Relaxed structures from a DFT study of P on Au's site at the 1/2⟨110⟩ 60° dislocation in Au (Fm-3m)

They can include metastable forms and reference structures, such as a clean host or a free molecule. Learned potentials proposed many of the starting structures, and made any amorphous part.

The defect in the dipole's cell (Au629P), relaxed in PBEsol with the first 423 atoms held:
630
Lattice="43.9403 0 -0.7218 1.2405 28.2963 0.7132 0 0 8.6613" pbc="T T T"
Au 36.045 0.956 -0.277
Au 20.598 1.246 -0.286
Au 32.586 3.256 -0.284
Au 22.343 3.484 -0.265
Au 42.462 10.467 -0.264
Au 44.093 12.923 -0.321
Au 37.706 3.279 -0.156
Au 29.203 5.614 -0.243
Au 34.266 5.583 -0.192
Au 24.117 5.735 -0.234
Au 30.933 7.942 -0.177
Au 25.957 8.037 -0.189
Au 40.888 8.031 -0.162
Au 37.557 10.347 -0.157
Au 39.202 12.779 -0.186
Au 40.848 15.215 -0.201
Au 42.473 17.647 -0.219
Au 41.219 1.049 -0.068
Au 39.33 5.637 -0.109
Au 35.922 7.942 -0.146
Au 42.842 3.41 -0.025
Au 3.418 10.666 0.269
Au 1.867 8.208 0.388
Au 1.799 15.387 0.369
Au 20.11 27.293 0.397
Au 40.818 26.998 0.543
Au 42.774 22.468 0.58
Au 0.494 5.775 0.713
Au 44.384 24.811 0.692
Au 2.457 1.239 0.805
Au 4.097 3.591 0.917
Au 7.662 1.351 1.085
Au 18.012 1.334 1.193
Au 12.848 1.4 1.218
Au 35.143 3.259 1.212
Au 24.919 3.391 1.15
Au 19.751 3.582 1.217
Au 31.735 5.588 1.218
Au 26.666 5.664 1.198
Au 21.545 5.822 1.233
Au 5.761 5.899 1.224
Au 43.357 8.107 1.224
Au 40.011 10.398 1.245
Au 41.647 12.837 1.196
Au 43.294 15.285 1.17
Au 38.634 0.983 1.28
Au 9.334 3.659 1.262
Au 14.542 3.7 1.284
Au 36.798 5.597 1.295
Au 16.305 5.97 1.303
Au 33.429 7.931 1.283
Au 28.44 7.978 1.257
Au 38.409 7.977 1.301
Au 23.492 8.119 1.263
Au 18.646 8.322 1.307
Au 41.597 20.023 1.274
Au 43.805 1.14 1.448
Au 40.27 3.332 1.357
Au 41.872 5.698 1.374
Au 11.007 5.981 1.366
Au 9.122 8.33 1.445
Au 13.89 8.419 1.369
Au 20.42 10.669 1.357
Au 15.572 10.831 1.417
Au 10.721 10.801 1.496
Au 12.356 13.234 1.533
Au 17.24 13.196 1.471
Au 18.917 15.545 1.533
Au 4.005 22.616 1.545
Au 2.067 27.171 1.468
Au 5.866 10.718 1.619
Au 7.485 13.149 1.627
Au 9.132 15.587 1.625
Au 14.023 15.634 1.564
Au 10.79 18.008 1.618
Au 15.715 18.008 1.606
Au 7.477 20.34 1.625
Au 12.456 20.394 1.639
Au 9.081 22.722 1.625
Au 5.604 24.982 1.56
Au 7.237 27.334 1.633
Au 4.296 8.295 1.67
Au 4.246 15.476 1.737
Au 5.88 17.917 1.686
Au 2.531 20.204 1.712
Au 17.445 20.357 1.665
Au 14.144 22.739 1.703
Au 10.732 25.063 1.705
Au 0.971 10.565 1.813
Au 2.598 13.026 1.765
Au 0.98 17.745 1.847
Au 15.841 25.058 1.786
Au 12.407 27.382 1.825
Au 17.54 27.356 1.858
Au 41.772 24.726 1.986
Au 43.414 27.073 2.108
Au 1.488 3.501 2.22
Au 3.093 5.848 2.314
Au 5.052 1.319 2.366
Au 36.045 0.956 2.61
Au 20.598 1.246 2.601
Au 10.262 1.38 2.627
Au 32.586 3.256 2.603
Au 22.343 3.484 2.622
Au 6.723 3.623 2.591
Au 29.203 5.614 2.644
Au 42.462 10.467 2.623
Au 44.093 12.923 2.566
Au 44.024 20.101 2.555
Au 15.429 1.388 2.66
Au 37.706 3.279 2.731
Au 11.938 3.695 2.737
Au 17.148 3.66 2.698
Au 34.266 5.583 2.695
Au 24.117 5.735 2.653
Au 18.942 5.908 2.709
Au 30.933 7.942 2.711
Au 35.922 7.942 2.741
Au 25.957 8.037 2.698
Au 40.888 8.031 2.725
Au 21.054 8.219 2.725
Au 37.557 10.347 2.73
Au 39.202 12.779 2.701
Au 40.848 15.215 2.687
Au 42.473 17.647 2.668
Au 41.219 1.049 2.819
Au 39.33 5.637 2.779
Au 8.383 5.939 2.796
Au 13.651 5.997 2.784
Au 11.514 8.386 2.846
Au 16.263 8.397 2.781
Au 22.843 10.556 2.78
Au 17.998 10.77 2.828
Au 42.842 3.41 2.863
Au 13.146 10.839 2.897
Au 19.678 13.114 2.891
Au 14.798 13.238 2.943
Au 1.439 22.538 2.922
Au 3.031 24.902 2.941
Au 6.713 8.3 2.967
Au 8.297 10.752 2.992
Au 9.92 13.196 3.019
Au 11.576 15.624 3.033
Au 16.472 15.608 2.99
Au 18.173 17.963 3.049
Au 6.548 22.679 3.028
Au 4.653 27.264 2.984
Au 5.044 13.1 3.134
Au 6.69 15.538 3.118
Au 8.333 17.971 3.086
Au 13.252 18.023 3.052
Au 4.998 20.283 3.091
Au 9.963 20.378 3.069
Au 14.952 20.387 3.098
Au 11.613 22.74 3.112
Au 8.168 25.039 3.072
Au 3.418 10.666 3.156
Au 3.428 17.845 3.199
Au 16.676 22.719 3.165
Au 18.393 25.019 3.232
Au 13.289 25.069 3.204
Au 9.827 27.364 3.191
Au 1.867 8.208 3.275
Au 1.799 15.387 3.256
Au 20.11 27.293 3.284
Au 14.975 27.384 3.3
Au 40.818 26.998 3.43
Au 42.774 22.468 3.467
Au 0.494 5.775 3.6
Au 44.384 24.811 3.579
Au 2.457 1.239 3.692
Au 4.097 3.591 3.804
Au 7.662 1.351 3.972
Au 24.919 3.391 4.037
Au 18.012 1.334 4.08
Au 12.848 1.4 4.105
Au 35.143 3.259 4.099
Au 19.751 3.582 4.104
Au 9.334 3.659 4.149
Au 31.735 5.588 4.105
Au 26.666 5.664 4.085
Au 21.545 5.822 4.12
Au 5.761 5.899 4.111
Au 28.44 7.978 4.144
Au 43.357 8.107 4.111
Au 40.011 10.398 4.132
Au 41.647 12.837 4.083
Au 43.294 15.285 4.057
Au 38.634 0.983 4.167
Au 40.27 3.332 4.244
Au 14.542 3.7 4.171
Au 36.798 5.597 4.182
Au 16.305 5.97 4.191
Au 33.429 7.931 4.17
Au 38.409 7.977 4.188
Au 23.492 8.119 4.15
Au 18.646 8.322 4.194
Au 20.42 10.669 4.245
Au 41.597 20.023 4.161
Au 43.805 1.14 4.335
Au 41.872 5.698 4.261
Au 11.007 5.981 4.253
Au 9.122 8.33 4.332
Au 13.89 8.419 4.257
Au 15.572 10.831 4.304
Au 10.721 10.801 4.383
Au 12.356 13.234 4.42
Au 17.24 13.196 4.358
Au 18.917 15.545 4.42
Au 4.005 22.616 4.433
Au 5.604 24.982 4.447
Au 2.067 27.171 4.355
Au 5.866 10.718 4.506
Au 7.485 13.149 4.514
Au 9.132 15.587 4.512
Au 14.023 15.634 4.451
Au 10.79 18.008 4.505
Au 15.715 18.008 4.493
Au 7.477 20.34 4.512
Au 12.456 20.394 4.526
Au 9.081 22.722 4.512
Au 7.237 27.334 4.52
Au 4.296 8.295 4.557
Au 4.246 15.476 4.624
Au 5.88 17.917 4.573
Au 2.531 20.204 4.599
Au 17.445 20.357 4.552
Au 14.144 22.739 4.59
Au 10.732 25.063 4.592
Au 0.971 10.565 4.7
Au 2.598 13.026 4.652
Au 0.98 17.745 4.734
Au 15.841 25.058 4.673
Au 12.407 27.382 4.712
Au 17.54 27.356 4.746
Au 41.772 24.726 4.873
Au 43.414 27.073 4.996
Au 1.488 3.501 5.107
Au 3.093 5.848 5.201
Au 5.052 1.319 5.253
Au 44.024 20.101 5.442
Au 36.045 0.956 5.497
Au 20.598 1.246 5.488
Au 10.262 1.38 5.514
Au 15.429 1.388 5.547
Au 32.586 3.256 5.49
Au 22.343 3.484 5.51
Au 6.723 3.623 5.478
Au 29.203 5.614 5.531
Au 24.117 5.735 5.54
Au 42.462 10.467 5.51
Au 44.093 12.923 5.453
Au 37.706 3.279 5.618
Au 11.938 3.695 5.624
Au 17.148 3.66 5.586
Au 34.266 5.583 5.582
Au 18.942 5.908 5.596
Au 30.933 7.942 5.598
Au 35.922 7.942 5.628
Au 25.957 8.037 5.586
Au 40.888 8.031 5.612
Au 21.054 8.219 5.612
Au 37.557 10.347 5.617
Au 39.202 12.779 5.588
Au 40.848 15.215 5.574
Au 42.473 17.647 5.555
Au 41.219 1.049 5.706
Au 39.33 5.637 5.666
Au 8.383 5.94 5.683
Au 13.651 5.997 5.671
Au 11.514 8.386 5.733
Au 16.263 8.397 5.668
Au 22.843 10.556 5.667
Au 17.998 10.77 5.715
Au 42.842 3.41 5.75
Au 13.145 10.839 5.784
Au 19.678 13.114 5.778
Au 14.798 13.238 5.83
Au 1.439 22.538 5.809
Au 3.031 24.902 5.828
Au 6.713 8.3 5.855
Au 8.297 10.752 5.879
Au 9.92 13.196 5.906
Au 11.576 15.624 5.92
Au 16.472 15.608 5.877
Au 13.252 18.023 5.939
Au 18.173 17.963 5.936
Au 6.548 22.679 5.916
Au 4.653 27.264 5.871
Au 3.418 10.666 6.043
Au 5.044 13.1 6.021
Au 6.69 15.538 6.005
Au 8.333 17.971 5.973
Au 4.998 20.283 5.978
Au 9.963 20.378 5.956
Au 14.952 20.387 5.985
Au 11.613 22.74 5.999
Au 8.168 25.039 5.959
Au 1.799 15.387 6.143
Au 3.428 17.845 6.086
Au 16.676 22.719 6.052
Au 18.393 25.019 6.119
Au 13.289 25.069 6.091
Au 9.827 27.364 6.078
Au 1.867 8.208 6.162
Au 20.11 27.293 6.171
Au 14.975 27.384 6.187
Au 40.818 26.998 6.317
Au 42.774 22.468 6.354
Au 0.494 5.775 6.487
Au 44.384 24.811 6.466
Au 2.457 1.239 6.579
Au 4.097 3.591 6.692
Au 7.662 1.351 6.859
Au 24.919 3.391 6.925
Au 43.294 15.285 6.944
Au 18.012 1.334 6.968
Au 12.848 1.4 6.992
Au 35.143 3.259 6.987
Au 19.751 3.582 6.991
Au 9.334 3.659 7.037
Au 31.735 5.588 6.992
Au 26.666 5.664 6.973
Au 21.545 5.822 7.007
Au 5.761 5.899 6.998
Au 28.44 7.978 7.031
Au 23.492 8.119 7.038
Au 43.357 8.107 6.999
Au 40.011 10.398 7.019
Au 41.647 12.837 6.971
Au 41.597 20.023 7.048
Au 38.634 0.983 7.053
Au 40.27 3.332 7.131
Au 14.542 3.7 7.058
Au 36.798 5.597 7.069
Au 41.872 5.698 7.149
Au 11.007 5.981 7.14
Au 16.305 5.97 7.078
Au 33.429 7.931 7.057
Au 38.409 7.977 7.075
Au 18.646 8.322 7.081
Au 13.89 8.419 7.144
Au 20.42 10.669 7.131
Au 43.805 1.14 7.223
Au 9.122 8.33 7.219
Au 15.572 10.831 7.191
Au 17.24 13.196 7.245
Au 2.067 27.171 7.242
Au 10.721 10.801 7.27
Au 12.356 13.234 7.307
Au 18.917 15.545 7.307
Au 14.023 15.634 7.338
Au 4.005 22.616 7.32
Au 5.604 24.982 7.334
Au 4.296 8.295 7.444
Au 5.866 10.718 7.393
Au 7.485 13.149 7.402
Au 9.132 15.587 7.399
Au 10.79 18.008 7.392
Au 15.715 18.008 7.38
Au 7.477 20.34 7.399
Au 12.456 20.394 7.413
Au 17.445 20.357 7.439
Au 9.081 22.722 7.399
Au 7.237 27.334 7.407
Au 2.598 13.026 7.539
Au 4.246 15.476 7.511
Au 5.88 17.917 7.461
Au 2.531 20.204 7.486
Au 14.144 22.739 7.477
Au 10.732 25.063 7.479
Au 0.971 10.565 7.586
Au 0.98 17.745 7.621
Au 15.841 25.058 7.56
Au 12.407 27.382 7.599
Au 17.54 27.356 7.633
Au 41.772 24.726 7.76
Au 43.414 27.073 7.883
Au 1.488 3.502 7.994
Au 5.052 1.319 8.14
Au 3.093 5.848 8.088
Au 44.024 20.101 8.33
Au 10.262 1.38 8.401
Au 15.429 1.388 8.434
Au 6.723 3.623 8.365
Au 11.938 3.695 8.511
Au 17.148 3.66 8.472
Au 18.942 5.908 8.483
Au 21.054 8.219 8.499
Au 8.383 5.939 8.569
Au 13.651 5.997 8.558
Au 11.514 8.386 8.62
Au 16.263 8.397 8.555
Au 22.843 10.556 8.554
Au 17.998 10.77 8.602
Au 6.713 8.3 8.741
Au 13.146 10.839 8.671
Au 19.678 13.114 8.665
Au 14.798 13.238 8.717
Au 1.439 22.538 8.695
Au 3.031 24.902 8.715
Au 8.297 10.752 8.766
Au 9.92 13.196 8.793
Au 11.576 15.624 8.807
Au 16.472 15.608 8.764
Au 13.252 18.023 8.826
Au 18.173 17.963 8.823
Au 9.963 20.378 8.843
Au 6.548 22.679 8.802
Au 8.168 25.039 8.846
Au 4.653 27.264 8.757
Au 5.044 13.1 8.908
Au 6.69 15.538 8.892
Au 8.333 17.971 8.86
Au 4.998 20.283 8.865
Au 14.952 20.387 8.872
Au 11.613 22.74 8.886
Au 16.676 22.719 8.939
Au 3.428 17.845 8.973
Au 18.393 25.019 9.006
Au 13.289 25.069 8.977
Au 9.827 27.364 8.965
Au 14.975 27.384 9.074
Au 30.894 0.941 -0.37
Au 25.764 1.045 -0.352
Au 27.482 3.315 -0.304
Au 32.639 10.305 -0.128
Au 27.72 10.375 -0.126
Au 29.422 12.725 -0.067
Au 34.32 12.701 -0.107
Au 35.975 15.128 -0.092
Au 37.591 17.569 -0.058
Au 24.539 12.892 -0.036
Au 31.099 15.088 -0.019
Au 26.213 15.227 0.034
Au 32.738 17.487 0.027
Au 39.169 20.012 -0.025
Au 21.355 15.455 0.073
Au 27.909 17.574 0.093
Au 23.058 17.792 0.143
Au 34.336 19.95 0.091
Au 32.356 22.357 0.145
Au 37.512 22.376 0.144
Au 24.858 20.131 0.199
Au 19.932 20.3 0.222
P 29.682 20.331 0.239
Au 26.864 22.453 0.232
Au 28.713 24.664 0.24
Au 33.967 24.656 0.204
Au 21.75 22.605 0.273
Au 39.158 24.695 0.335
Au 23.521 24.864 0.308
Au 30.443 26.931 0.277
Au 35.618 26.951 0.308
Au 25.273 27.098 0.331
Au 33.465 0.944 1.101
Au 28.334 0.973 1.075
Au 23.186 1.143 1.121
Au 30.035 3.271 1.14
Au 30.176 10.323 1.316
Au 35.101 10.315 1.307
Au 25.276 10.455 1.324
Au 36.762 12.735 1.303
Au 38.409 15.17 1.304
Au 40.024 17.601 1.319
Au 31.872 12.695 1.36
Au 26.979 12.798 1.391
Au 22.109 13.006 1.426
Au 28.657 15.144 1.449
Au 33.54 15.095 1.392
Au 35.163 17.53 1.432
Au 23.785 15.341 1.499
Au 30.313 17.507 1.491
Au 31.912 19.914 1.532
Au 36.745 19.988 1.496
Au 25.482 17.676 1.564
Au 20.621 17.889 1.6
Au 27.294 20.011 1.588
Au 34.914 22.349 1.577
Au 22.403 20.222 1.659
Au 29.551 22.37 1.67
Au 40.117 22.412 1.704
Au 24.305 22.522 1.701
Au 19.209 22.671 1.725
Au 31.338 24.615 1.651
Au 36.557 24.669 1.68
Au 26.111 24.766 1.727
Au 33.023 26.927 1.719
Au 27.862 27 1.743
Au 20.95 24.952 1.777
Au 38.215 26.971 1.839
Au 22.688 27.202 1.811
Au 30.897 0.941 2.517
Au 25.765 1.045 2.535
Au 27.482 3.315 2.583
Au 32.64 10.302 2.757
Au 27.72 10.375 2.761
Au 29.422 12.726 2.818
Au 34.32 12.703 2.78
Au 35.974 15.131 2.795
Au 37.588 17.57 2.83
Au 24.54 12.893 2.851
Au 31.101 15.085 2.869
Au 26.218 15.228 2.92
Au 32.739 17.494 2.912
Au 39.166 20.013 2.863
Au 21.354 15.454 2.961
Au 27.901 17.56 2.976
Au 23.057 17.792 3.03
Au 34.326 19.944 2.963
Au 32.26 22.322 3.034
Au 37.504 22.375 3.032
Au 29.612 19.91 3.054
Au 24.854 20.124 3.077
Au 19.934 20.3 3.111
Au 26.911 22.421 3.113
Au 33.943 24.63 3.092
Au 28.719 24.668 3.133
Au 21.752 22.603 3.161
Au 39.154 24.694 3.223
Au 23.523 24.861 3.196
Au 30.443 26.933 3.164
Au 35.609 26.943 3.196
Au 25.275 27.096 3.221
Au 33.463 0.94 3.989
Au 28.331 0.971 3.962
Au 23.186 1.143 4.007
Au 30.034 3.27 4.026
Au 30.176 10.324 4.203
Au 35.101 10.314 4.194
Au 25.275 10.452 4.211
Au 31.875 12.683 4.244
Au 36.761 12.736 4.19
Au 38.408 15.171 4.191
Au 40.024 17.601 4.205
Au 26.976 12.793 4.279
Au 22.11 13.007 4.313
Au 28.654 15.132 4.339
Au 33.541 15.097 4.278
Au 35.161 17.533 4.321
Au 23.786 15.341 4.385
Au 30.325 17.479 4.392
Au 36.734 19.989 4.382
Au 25.48 17.675 4.453
Au 20.624 17.89 4.488
Au 31.984 19.906 4.455
Au 27.237 20.016 4.51
Au 22.413 20.224 4.55
Au 34.89 22.336 4.459
Au 29.578 22.362 4.537
Au 31.336 24.615 4.54
Au 40.116 22.412 4.59
Au 24.319 22.515 4.584
Au 19.209 22.672 4.612
Au 36.544 24.662 4.566
Au 26.117 24.751 4.609
Au 33.019 26.921 4.605
Au 27.86 26.994 4.633
Au 20.951 24.951 4.663
Au 38.209 26.968 4.725
Au 22.687 27.203 4.697
Au 30.893 0.94 5.403
Au 25.765 1.046 5.422
Au 27.482 3.316 5.47
Au 32.64 10.301 5.647
Au 27.719 10.374 5.649
Au 29.421 12.721 5.708
Au 34.319 12.7 5.665
Au 24.54 12.894 5.738
Au 31.102 15.073 5.748
Au 35.974 15.131 5.682
Au 37.589 17.571 5.715
Au 39.165 20.012 5.747
Au 26.217 15.231 5.807
Au 21.355 15.455 5.848
Au 32.741 17.49 5.81
Au 27.9 17.566 5.873
Au 23.061 17.796 5.919
Au 29.614 19.904 5.9
Au 34.332 19.943 5.885
Au 32.257 22.32 5.925
Au 37.509 22.375 5.916
Au 24.869 20.131 5.992
Au 19.934 20.3 5.997
Au 26.914 22.418 6.007
Au 21.753 22.604 6.046
Au 33.94 24.629 5.978
Au 28.723 24.652 6.025
Au 39.156 24.694 6.108
Au 23.523 24.863 6.079
Au 30.439 26.928 6.051
Au 35.608 26.942 6.083
Au 25.273 27.099 6.104
Au 28.334 0.971 6.849
Au 33.463 0.942 6.874
Au 23.185 1.144 6.895
Au 30.034 3.271 6.913
Au 30.177 10.322 7.091
Au 35.101 10.314 7.081
Au 25.275 10.455 7.098
Au 31.872 12.691 7.134
Au 36.761 12.735 7.076
Au 38.408 15.17 7.077
Au 40.024 17.601 7.092
Au 26.977 12.798 7.166
Au 22.11 13.008 7.2
Au 28.655 15.139 7.227
Au 33.54 15.09 7.164
Au 35.165 17.527 7.211
Au 23.787 15.346 7.271
Au 30.317 17.484 7.283
Au 25.486 17.686 7.344
Au 36.748 19.987 7.271
Au 34.919 22.349 7.337
Au 20.622 17.89 7.374
Au 31.906 19.91 7.374
Au 27.331 20.022 7.439
Au 22.407 20.223 7.434
Au 29.575 22.326 7.413
Au 31.33 24.609 7.429
Au 40.119 22.412 7.478
Au 24.305 22.524 7.468
Au 19.209 22.672 7.498
Au 36.559 24.669 7.451
Au 26.11 24.766 7.486
Au 33.016 26.925 7.49
Au 27.861 26.999 7.516
Au 20.95 24.952 7.55
Au 38.215 26.971 7.611
Au 22.687 27.203 7.584
